Computed values

Formula & Case & Theory & Remark & ¹⁷O NMR quadrupolar coupling parameter C_Q [MHz] \\
\hline
amorphous In-Ga-Zn-O (In:Ga:Zn = 4:2:3) & O atom (bonded to 1 In and 2 Zn; 3.63 Å from the defect) at an O vacancy (charge +2; the missing O was bonded to 2 In, 1 Ga and 1 Zn; nearest metals Ga at 2.1 Å, In at 2.4 Å, In at 2.5 Å, Zn at 2.7 Å and In at 3.0 Å) & LAK on r²SCAN geometries & such values missed their lab check; a learned potential made the glass & 5.24 \\
amorphous InGaZnO4 (cooled at 270 K/ps) & O atom (bonded to 1 In, 1 Ga and 2 Zn; 2.74 Å from the defect) at interstitial H (charge +1; as a hydroxyl; nearest metals In at 2.6 Å, In at 2.7 Å, In at 2.8 Å, Ga at 2.8 Å and Zn at 2.9 Å) & HSE06 on r²SCAN geometries & such values missed their lab check; a learned potential made the glass; includes a lasting rearrangement of the glass & 4.83 \\